DFT results

With PBEsol + a wind-force scattering model, we obtain for the impurity-diffusion jump of one nickel atom into a neighboring tungsten vacancy in cubic tungsten (W) [Im-3m] (d = 2.74 Å, Δ(x, y, z) = (0.5, 0.5, 0.5) in fractional coordinates) (remark: the same calculation in r2SCAN missed its lab check; not relaxed in its magnetic state; its sign is often wrong in transition metals) an electron-wind coefficient K, the wind's effective charge times the resistivity (negative if pushed along the electron flow) (current along the jump) of -193 μΩ cm.
With HSE06, we obtain for a F interstitial defect (F_i) in α-quartz silica [P3221] (charge-state-specific ground-state geometry) (remark: not checked against measurements) a change in formation energy at a hydrostatic volume change of -1.5% (charge -1, Fermi level at the valence band top) of 86 meV, a change in formation energy at a hydrostatic volume change of +1.5% (charge -1, Fermi level at the valence band top) of -91 meV, a change in formation energy at +2% biaxial strain in the (001) plane (charge -1, Fermi level at the valence band top) of -242 meV, a change in formation energy at -1% strain under uniaxial stress along [100] in the most favourable orientation (charge -1, Fermi level at the valence band top) of 28 meV and a change in formation energy at +1% strain under uniaxial stress along [100] in the most favourable orientation (charge -1, Fermi level at the valence band top) of -118 meV.
Calculations on cleavage of iodine from surface-bound SiF2I, with SiF2 and I both staying adsorbed, on tetragonal MoSi2(112) terminated by silicon with harmonic transition-state theory on r2SCAN+rVV10//rev-vdW-DF2 (remark: the same calculation in rev-vdW-DF2 missed its lab check on barriers; further bonds break past the saddle) yield a log10 of the forward rate constant in s⁻¹ (200 °C) of 5.6, a log10 of the forward rate constant in s⁻¹ (300 °C) of 6.8, a log10 of the forward rate constant in s⁻¹ (400 °C) of 7.6 and a log10 of the backward rate constant in s⁻¹ (300 °C, per site at unit coverages) of 3.8.
With binary-encounter-Bethe (BEB) theory on Hartree-Fock orbitals with an ωB97M-V threshold, we obtain for gaseous TaOCl3 (name: trichlorooxotantalum) (remark: not checked against measurements; Hartree-Fock's electronic state may differ from DFT's) a peak total electron-impact ionization cross section of 13.5 Å² and an electron energy at the peak of the ionization cross section of 78 eV.
With r2SCAN+rVV10, we obtain for a free-standing (100) film of 8 cation layers cut from cubic (Fm-3m) HfO2 (bare, held to its symmetry) (remark: not checked against measurements; keeps its phase only while its symmetry is held) an effective coordination number in cation layer 1 (counted from the surface, mean of both faces) of 5.3, an effective coordination number in cation layer 2 (counted from the surface, mean of both faces) of 7.8, an effective coordination number in cation layer 3 (counted from the surface, mean of both faces) of 7.9 and an effective coordination number in cation layer 4 (counted from the surface, mean of both faces) of 8.0.
Calculations on an In atom (with a share of the trapped electrons; neighbours O at 2.16, 2.17, 2.21 and 2.25 Å; nearest metal Zn at 2.62 Å; 2.85 Å from the defect) at interstitial H (charge -1; as a hydroxyl; nearest metals Zn at 2.4 Å, Zn at 2.4 Å, Zn at 2.6 Å, In at 2.9 Å and In at 3.0 Å) in a-InGaZnO (In:Ga:Zn = 2:1:2) with HSE06 on r2SCAN geometries (remark: such values missed their lab check, which had only other elements; a learned potential made the glass; it may ionize in a larger cell; metals trap two of the electrons, and in HSE06 such forms are almost never as stable as charge +1; includes a lasting rearrangement of the glass) yield a quadrupole coupling C_Q of ¹¹⁵In of -219 MHz and a field-gradient asymmetry η of 0.53.
With B2GP-PLYP-D3(BJ)//ωB97X-D3(BJ), we obtain for gaseous PtOF2⁻ (doublet, anion of: difluorooxoplatinum) an electronic energy of the quartet relative to the doublet of 0.34 eV.
With RPBE ΔSCF on r2SCAN+rVV10 geometries, we obtain for a surface Rh atom (bonded to 9 Rh, and to W of the adsorbate; 0.1 Å above the adsorbate-free surface's top heavy atom) beside intact adsorbed WF6 on bare Rh(111) (coverage 1.01 per nm²) (remark: its lab check passed, but had no case like this) a core-level Rh 3d5/2 binding energy (from the Fermi level, calibrated to one measured line) of 307.24 eV and a core-level Rh 3d5/2 binding-energy shift (relative to the substrate's own line) of 0.02 eV.
Calculations on initially unpassivated ruthenium (0001) surface with sulfur adsorbed to an areal density of 11.9 atoms/nm² (A = 0.76 nm² per surface cell) with r2SCAN+rVV10 (remark: a rebuilt layer, which a real surface needn't reach; from a provisional projection) yield a mean S-Ru ICOHP (added S bonded to 3 Ru) of -3.34 eV and a mean S-Ru bond order ICOBI (added S bonded to 3 Ru) of 0.57.
Calculations on polar orthorhombic (Pca21) ZrO2 with Ga on 6.25% of the cation sites and compensating vacancies on 1.56% of the O sites (ε_biax = -3%, (001) film, one Zr30Ga2O63 SQS, monodomain, axes: 1 long, 3 along P (P = 0 in fluorite)) with r2SCAN (remark: not checked against measurements; functionals disagree widely) yield a piezoelectric constant e33 of 0.16 C/m².
Calculations on the band of the symmetric C-H stretch of CH3 bonded to C (one mode per cell) at the reacting site after the step EtSH → SEt* + H* (EtSH dissociates at a bond to H) on uncovered (0001) face of cobalt (A_cell = 0.8 nm²) with PBEsol (remark: such values missed their lab check in r2SCAN+rVV10; the product may have lower forms) yield a harmonic wavenumber of 2943 cm-1.
Calculations on B at the Ir Σ3 (111)[1-10] symmetric tilt GB (fcc) (A = 0.77 nm² per solute) with r2SCAN (remark: this method missed its lab check) yield a segregation energy from an interstitial site in bulk Ir (negative if bound) (most stable site) of 0.02 eV.
With PBEsol on r2SCAN geometries, we obtain for Mo_i in amorphous HfSiO4 (charge state +3, EF at midgap, averaged over the lowest-energy site of each cell) (remark: not checked against measurements; a learned potential made the glass) a solution energy (against bulk Mo) of 2.84 eV and a solution energy (against a free Mo atom) of -4.27 eV.
With r2SCAN + a Boltzmann size-effect model, we obtain for FeB-type titanium monosilicide ((010) surface orientation, in-plane transport direction orthogonal to [001], no grain boundaries, purely diffuse surface scattering) (remark: not checked against measurements; its bulk resistivity comes from a calculation that missed its lab check) a thin-film resistivity at 295 K (5 nm thick) of 52.9 μΩ cm, a thin-film resistivity at 295 K (10 nm thick) of 37.7 μΩ cm and a thin-film resistivity at 295 K (20 nm thick) of 29.2 μΩ cm.
Calculations on the gas-phase dissociative ionization e⁻ + SnCl4(PMe3) → SnCl4 + PMe3⁺ + 2 e⁻ with B2GP-PLYP-D3(BJ)//ωB97X-D3(BJ) (remark: not checked against measurements) yield a thermochemical threshold energy at 0 K of 8.69 eV.
Calculations on an O atom (neighbours Ga at 1.82 Å (which has 4 O), Ga at 1.89 Å (4 O), In at 2.24 Å (6 O); 1.53 Å from the defect) at an O vacancy (charge +2; the missing O was bonded to 2 Ga and 1 Zn; nearest metals Ga at 1.9 Å, Ga at 2.0 Å, Zn at 2.7 Å, Zn at 2.8 Å and Zn at 3.2 Å) in amorphous InGaZnO4 (cooled at 3 K/ps) with r2SCAN (remark: such values missed their lab check; a learned potential made the glass) yield a quadrupole coupling C_Q of ¹⁷O of 3.57 MHz and a field-gradient asymmetry η of 0.37.
With scalar-relativistic r2SCAN, we obtain for the isolated neutral He–Sn diatomic system (lowest-lying state found, measured from the free-atom dissociation limit) (remark: not checked against measurements) an interaction energy (0.35 Å apart) of 604.4 eV, an interaction energy (0.4 Å apart) of 427.6 eV, an interaction energy (0.45 Å apart) of 311.1 eV, an interaction energy (0.5 Å apart) of 232.6 eV, an interaction energy (0.6 Å apart) of 138.8 eV and an interaction energy (0.7 Å apart) of 87.30 eV.
Calculations on the gas-phase dissociation AgCl(PH3)⁺ → Ag(PH3)⁺ + Cl with ωB97M-V//ωB97X-D3(BJ) (remark: not checked against measurements) yield a dissociation energy at 0 K of 0.73 eV.
With r2SCAN, we obtain for H_i defect in amorphous Ga-Zn oxide, cation ratio Ga:Zn = 1:2 (site-averaged, O coordinated to 4 Zn) (remark: a learned potential made the glass; not checked against measurements) an energy relative to the average O site (charge +1) of -0.13 eV.
With PBE0-D3(BJ)//ωB97X-D3(BJ), we obtain for the gas-phase dissociative ionization e⁻ + TaF5(NHMe2) → TaF5⁺ + HNMe2 + 2 e⁻ (remark: not checked against measurements) a thermochemical threshold energy at 0 K of 14.70 eV.
Calculations on the reaction O-H* + SiMe3(OMe) → O-SiMe3* + MeOH (SiMe3(OMe) = methoxytrimethylsilane) on a-Al2O3 with a surface OH coverage of 7.2 per nm² (in-plane cell area 1.11 nm², pressure of the gas 10 Pa) with transition-state theory on ωB97M-V//r2SCAN+rVV10 (remark: r2SCAN+rVV10 missed its lab check on sticking probabilities; crowded by its periodic images; one patch of a glass that a learned potential made; the slab has a lower form) yield a log10 of the net rate per site in s⁻¹, ignoring competing reactions (150 °C) of -4.2, a log10 of the net rate per site in s⁻¹, ignoring competing reactions (250 °C) of -3.8, a log10 of the net rate per site in s⁻¹, ignoring competing reactions (350 °C) of -3.5 and a log10 of the net rate per site in s⁻¹, ignoring competing reactions (450 °C) of -3.3.
With r2SCAN, we obtain for Ti on Si's site in VSi2 [P6222] a relaxation volume (243-site supercell) of 6.0 Å³, a distance from the defect atom to the nearest Si atom of 2.54 Å, a displacement of the Ti defect atom from the center of its site of 0.07 Å and a Bader charge of the Ti defect atom of 1.15 e.
With binary-encounter-Bethe (BEB) theory on Hartree-Fock orbitals with an ωB97M-V threshold, we obtain for gaseous AlHEt (name: ethylhydridoaluminium) (remark: not checked against measurements) a total electron-impact ionization cross section at 50 eV of 9.62 Å², a total electron-impact ionization cross section at 70 eV of 9.72 Å², a total electron-impact ionization cross section at 100 eV of 9.10 Å², a total electron-impact ionization cross section at 200 eV of 6.84 Å², a total electron-impact ionization cross section at 500 eV of 3.85 Å² and a total electron-impact ionization cross section at 1000 eV of 2.30 Å².
Calculations on a shorted MIM capacitor with a wurtzite Al0.67Sc0.33N(0001) layer and SrRuO3(001) electrodes (RuO2 termination) (8 cation planes thick, ordered alloy with zigzag chains of the rarer cation, cubic perovskite SrRuO3 strained to fit the film, single domain, at the interface that the polarization points toward) with r2SCAN+rVV10 (remark: not checked against measurements; the electrode is strained by up to 6.2%; an electrode reconstructed; an interface reacted) yield a distance from the film's outermost cations to the electrode's first plane of 1.70 Å, a buckling of the electrode's first plane of 2.86 Å, a Bader charge of the nearer half of the electrode of -6.62 e/nm², a mean Bader charge of the film's outermost N of -2.02 e and a greatest height of the film's N beyond its outermost cations of 1.92 Å.
With r2SCAN, we obtain for tetragonal barium titanate (BaTiO3) [P4mm] (tetragonal perovskite structure, in tension along [100], other stresses relaxed) (remark: in r2SCAN the structure is unstable, or nearly so, even before it's strained) a distance between the Ti-O neighbours that the load stretches most (at 27.5% tensile strain) of 2.533 Å, a distance between the Ti-O neighbours that the load stretches most (at 30% tensile strain) of 2.582 Å and a distance between the Ti-O neighbours that the load stretches most (at 32.5% tensile strain) of 2.632 Å.
Calculations on an interstitial O2 molecule in amorphous In-Zn oxide (In:Zn = 5:1) with HSE06 (relaxed in HSE06) (remark: a learned potential made the glass; not checked against measurements, and a related check on crystals missed) yield a standard deviation over sites beside voids of the transition level (0/-2) of 0.18 eV, a standard deviation over sites beside voids of the transition level (0/-1) of 0.26 eV and a standard deviation over sites beside voids of the transition level (-1/-2) of 0.27 eV.
Calculations on SiCl4/TiC(100), clean surface (associative (non-dissociative) adsorption at 0.82 nm⁻²) with r2SCAN+rVV10 yield a net Bader charge on the adsorbate of -0.10 e and a work function change on adsorption of 0.53 eV.
With r2SCAN, we obtain for Cu substituting for Mo at the coincidence interface of tetragonal MoSi2(110) with Ti-terminated TiN(111) (one solute atom per 0.71 nm², matched at 4:9 surface cells, rotated by 0.1°, TiN strained by 0.9% and 0.6%) (remark: not checked against measurements; an idealized interface, with no sites tried inside the TiN; the conductor would break within itself first) a free-surface segregation energy from a substitutional site in bulk MoSi2 (negative if bound) (solute on the MoSi2 fracture surface) of -3.07 eV.
With r2SCAN, we obtain for Co at the coincidence interface of Cu(111) with C-terminated 3C-SiC(-1-1-1) (one solute atom per 0.72 nm², matched at 13:9 surface cells, rotated by 13.9°, SiC strained by -1.4% and -1.4%) (remark: this method missed its lab check; an idealized interface, with no sites tried inside the SiC; may not be fully relaxed) a Rice-Wang change in the work of separation per solute atom (negative if embrittling) (solute on the Cu fracture surface) of 0.23 eV and a change in the work of separation per area (solute on the Cu fracture surface) of 0.05 J/m².
Calculations on Mg_i in a-SiBCN:H (8% H) (averaged over the lowest-energy site in each cell) with DD-PBE0 on r2SCAN geometries (remark: not checked against measurements; the glass is a bond-switching model; the guest binds to a flaw of the glass in some cells; a charge between them is left out, as it didn't stay on the guest) yield a transition level above valence band (+2/0) of 1.19 eV.
Calculations on a shorted capacitor of polar (Pca21) Hf0.5Zr0.5O2 (001) between Mo(110) electrodes (8 cation planes thick, ordered alloy, bcc Mo strained to fit the film, abrupt single-domain model, polarization counted from cubic fluorite, with 1/2 O removed and 1/2 N added for each outermost cation at its top interface, polarized toward the top interface, planes counted from the interface that the polarization points away from) with r2SCAN+rVV10 (remark: not checked against measurements) yield a mean cation Bader charge in cation plane 7 of 2.66 e and a mean cation Bader charge in cation plane 8 of 2.27 e.
With r2SCAN+rVV10, we obtain for SO2 adsorbed on bare C54-TiSi2(001) (coverage 0.64 per nm², intact) (remark: the thin slab distorts; the surface is metastable, as it has a lower form; at best metastable, as a reacted form is lower in r2SCAN+rVV10) a net Bader charge on the adsorbate of -1.51 e and a work function change on adsorption of 0.17 eV.